Calculated properties

* Ba2InF7 (P4/mbm): DFT (r2SCAN) magnetic moment 0.00 μB/atom